First-principles data

Within LDA, rhombohedral Al2PSb (No. 160) is found to have a calculated VBM–CBM gap of 0.2 eV.